[LAK ΔSCF on r2SCAN geometries] amorphous ternary oxide containing indium and zinc in a mole ratio of 1 to 1, O atom (neighbours In at 2.03 Å (which has 5 O), In at 2.07 Å (6 O), In at 2.14 Å (6 O); 3.11 Å from the defect) at an O vacancy holding one H (charge +1; as H on metal; the missing O was bonded to 3 In and 1 Zn; nearest metals In at 2.0 Å, In at 2.3 Å, In at 2.5 Å, Zn at 2.6 Å and Zn at 2.6 Å) (remark: not checked against measurements; a learned potential made the glass; without the cell's charged background, about 0.2 eV higher per unit of positive charge): O 1s XPS binding energy shift vs. the mean over O atoms in the defect-free film = -0.29 eV
[rev-vdW-DF2] single Hf_Ru defect on a site 3.9 Å under the stepped (10-15) surface of Ru: perpendicular height of hafnium measured from the outermost atoms of the clean surface = -3.82 angstrom, shift of Hf from its lattice site = 0.07 angstrom, closest hafnium–ruthenium contact distance = 2.68 angstrom, AIM atomic charge q_Hf = 1.43 e, maximum displacement of the host atoms = 0.14 angstrom
[r2SCAN on r2SCAN+rVV10 geometries] bare a-InGaZnO₄ surface, Cl atom (bonded to Ta, and to Ga of the surface) of intact adsorbed TaCl5, adsorbate coverage of 0.86 per nm² (remark: one small patch, and a learned potential made the glass; partly dissociated, with a bond stretched by over 18%; a bond of the surface opens): initial-state Bader charge of Cl (no core hole) = -0.58 e, Q_Bader of Cl (final state, incl. core-hole charge) = 0.07 e, gain in QTAIM electron population of the adsorbate due to the core hole (exaggerates the charge transfer) = 0.23
[r²SCAN] amorphous ternary oxide containing gallium and zinc in a mole ratio of 5 to 1, Ga atom (neighbours O at 1.83, 1.85 and 1.92 Å; nearest metal Ga at 2.79 Å; 1.84 Å from the defect) with the most spin in its sphere at an O vacancy holding one H (charge 0; as H on metal; the missing O was bonded to 2 Ga and 1 Zn; nearest metals Ga at 1.6 Å, Ga at 1.8 Å, Zn at 2.2 Å, Ga at 2.9 Å and Ga at 3.1 Å) (remark: not checked against measurements; a learned potential made the glass; it may ionize in a larger cell; this method's Ga and In couplings were 30 to 70% too small in two measured radicals; the isotropic part lacks core polarization; this form is never the stable one in HSE06): A_iso(⁶⁹Ga) = 3023 MHz, ⁶⁹Ga hyperfine tensor eigenvalue closest to zero = 2953 MHz, intermediate-magnitude principal value of the ⁶⁹Ga hyperfine tensor = 2956 MHz, principal value of A(⁶⁹Ga) with the largest magnitude = 3161 MHz